La5YAu4Cd2 (I4mm) was studied in MACE-MPA-0 (machine-learned potential), where its bulk modulus B equals 57 GPa.
Within HSE06, B1 Ga1 Ti1 (No. 187) is found to have a ΔE_f of -0.30 eV atom⁻¹.
ordered MgS0.5Se0.5 (No. 115) (uniaxial strain ε = -1.2% along [001]) was studied in r2SCAN, where its strain-induced change in total energy equals 0.323 meV/atom and its σ_uniaxial (tensile > 0) equals -0.338 GPa.
Within PBEsol, Al1 Ga1 Li2 O4 (No. 82) is found to have a volume per atom of 10.4 A^3/atom.
Ca1 Se3 (No. 7) was studied in r2SCANh+SOC, where its volume per atom equals 26.3 A^3/atom.
LaY2NC2 (P-3m1) was studied in HSE06, where its volume per atom equals 17.0 A^3/atom.
trinickel silicide (Ni3Si) (No. 221) was studied in HISS, where its wavenumber of the lowest-lying optical phonon at the Brillouin zone centre (negative if imaginary) equals 205.1 cm^-1.
Within r2SCAN+rVV10, Lu1 Mg1 N1 O1 (No. 123) is found to have a calculated bandgap energy of 1.24 eV.